Calculated properties

crystal & system & functional & remark & result \\
\hline
a-In–Ga–Zn–O with cation ratio In:Ga:Zn = 3:1:1 & In atom (bonded to 5 O; 3.33 Å from the defect) at an O vacancy holding two H (charge 0; as two H on metals; the missing O was bonded to 2 In and 1 Ga; nearest metals In at 1.8 Å, Ga at 2.0 Å, In at 2.9 Å, Zn at 3.1 Å and In at 3.3 Å) & r2SCAN & such values missed their lab check, which had only other elements; a learned potential made the glass; includes a lasting rearrangement of the glass & ¹¹⁵In nuclear quadrupole coupling constant (C_Q) -120 MHz; EFG asymmetry parameter η 0.77 \\
amorphous In-Ga-Zn oxide (In:Ga:Zn = 10:1:1) & In atom (bonded to 6 O at 2.08 to 2.34 Å), defect-free, quenched sample 6 & r2SCAN & such values missed their lab check, which had only other elements; a learned potential made the glass & ¹¹⁵In nuclear quadrupole coupling constant (C_Q) -219 MHz; EFG asymmetry parameter η 0.70 \\
amorphous In-Zn oxide (In:Zn = 2:1) & In atom (with a share of the trapped electrons; neighbours O at 2.05, 2.17, 2.19 and 2.40 Å; nearest metal In at 2.94 Å; 1.55 Å from the defect) at an O vacancy (charge 0; the missing O was bonded to 2 In and 1 Zn; nearest metals In at 1.5 Å, In at 1.9 Å, Zn at 2.1 Å, Zn at 3.6 Å and In at 3.6 Å) & LAK on r2SCAN geometries & such values missed their lab check, which had only other elements; a learned potential made the glass; includes a lasting rearrangement of the glass & ¹¹⁵In nuclear quadrupole coupling constant (C_Q) -214 MHz; EFG asymmetry parameter η 0.23 \\
amorphous In-Ga-O with In:Ga = 3:1 & In atom (bonded to 6 O at 2.10 to 2.27 Å), defect-free, melt-quenched sample 5 & r2SCAN & such values missed their lab check, which had only other elements; a learned potential made the glass & ¹¹⁵In nuclear quadrupole coupling constant (C_Q) 201 MHz; EFG asymmetry parameter η 0.78 \\
amorphous In-Ga-Zn oxide (In:Ga:Zn = 2:3:1) & In atom (bonded to 5 O and 1 H; to 6 O without the defect; 2.08 Å from the defect) at an O vacancy with one H 3.4 Å away (charge -1; as H on metal; the missing O was bonded to 2 In, 1 Ga and 1 Zn; the metals nearest to the vacant site are In at 1.5 Å, In at 1.8 Å, In at 2.6 Å, In at 2.8 Å and Ga at 3.4 Å) & r2SCAN & such values missed their lab check, which had only other elements; a learned potential made the glass; metals trap two of the electrons, and in HSE06 such forms are almost never as stable as charge +1 & ¹¹⁵In nuclear quadrupole coupling constant (C_Q) 211 MHz; EFG asymmetry parameter η 0.89 \\
amorphous In$_{2}$O$_{3}$ & In atom (bonded to 5 O at 2.06 to 2.26 Å), defect-free, melt-quenched sample 6 & HSE06 on r2SCAN geometries & such values missed their lab check, which had only other elements; a learned potential made the glass & ¹¹⁵In nuclear quadrupole coupling constant (C_Q) 96 MHz \\
a-In–Ga–Zn–O with cation ratio In:Ga:Zn = 3:2:1 & In atom (bonded to 5 O at 2.06 to 2.47 Å), defect-free, melt-quenched sample 8 & r2SCAN & such values missed their lab check, which had only other elements; a learned potential made the glass & ¹¹⁵In nuclear quadrupole coupling constant (C_Q) -126 MHz; EFG asymmetry parameter η 0.20 \\
amorphous In-Zn-O with In:Zn = 1:2 & In atom (bonded to 6 O; 3.30 Å from the defect) at an O vacancy holding two H (charge +2; as one H on metal and a hydroxyl; the missing O was bonded to 2 In and 2 Zn; nearest metals Zn at 1.9 Å, In at 2.4 Å, Zn at 2.7 Å, In at 2.7 Å and Zn at 3.1 Å) & LAK on r2SCAN geometries & such values missed their lab check, which had only other elements; a learned potential made the glass & ¹¹⁵In nuclear quadrupole coupling constant (C_Q) 174 MHz \\
amorphous In-Zn-O with In:Zn = 5:1 & In atom (bonded to 7 O; 3.93 Å from the defect) at interstitial H (charge -1; as H on metal; nearest metals In at 1.9 Å, In at 1.9 Å, In at 3.1 Å, In at 3.3 Å and Zn at 3.4 Å) & LAK on r2SCAN geometries & such values missed their lab check, which had only other elements; a learned potential made the glass; usually not the lowest form at this charge & ¹¹⁵In nuclear quadrupole coupling constant (C_Q) -283 MHz \\
amorphous In-Ga-O with In:Ga = 2:1 & In atom (bonded to 7 O; 3.94 Å from the defect) at an O vacancy holding one H (charge +1; as H on metal; the missing O was bonded to 4 In; nearest metals In at 2.0 Å, In at 2.2 Å, In at 2.3 Å, In at 2.6 Å and In at 3.6 Å) & HSE06 on r2SCAN geometries & such values missed their lab check, which had only other elements; a learned potential made the glass; the sign means little, as η is near 1 & ¹¹⁵In nuclear quadrupole coupling constant (C_Q) -301 MHz \\
amorphous In-Ga-O with In:Ga = 1:2 & In atom (bonded to 5 O at 2.08 to 2.24 Å), defect-free, melt-quenched sample 5 & r2SCAN & such values missed their lab check, which had only other elements; a learned potential made the glass & ¹¹⁵In nuclear quadrupole coupling constant (C_Q) -143 MHz; EFG asymmetry parameter η 0.65 \\
a-In–Ga–Zn–O with cation ratio In:Ga:Zn = 5:1:3 & In atom (bonded to 6 O at 2.16 to 2.30 Å), defect-free, melt-quenched sample 6 & r2SCAN & such values missed their lab check, which had only other elements; a learned potential made the glass & ¹¹⁵In nuclear quadrupole coupling constant (C_Q) -147 MHz; EFG asymmetry parameter η 0.34 \\
amorphous In-Ga-Zn oxide (In:Ga:Zn = 2:1:1) & In atom (bonded to 6 O; 3.72 Å from the defect) at interstitial H (charge -1; as H on metal; nearest metals In at 1.8 Å, In at 2.7 Å, Zn at 2.8 Å, Zn at 2.9 Å and Zn at 3.5 Å) & LAK on r2SCAN geometries & such values missed their lab check, which had only other elements; a learned potential made the glass; usually not the lowest form at this charge & ¹¹⁵In nuclear quadrupole coupling constant (C_Q) 109 MHz \\